At the r2SCAN level, InRhU (No. 189) shows a volume that each H atom adds of 3.4 Å³.